First-principles data

PdNi2Ga (P4/mmm) was studied in AM05, where its net magnetization equals 0.17 μB per atom.
Within PBEsol+DMFT, Au3NbS3Te (#160) is found to have a calculated E_g of 0.87 eV.
ZrNbGe2Sb2 (#99) was studied in GGA-PBEsol, where its electrical resistivity at 300 K equals 26.1 uOhm cm.
Within r²SCAN, Sr4YSc7O16 (Pm) (remark: without LO-TO splitting) is found to have a highest optical phonon frequency at Γ of 652 cm⁻¹.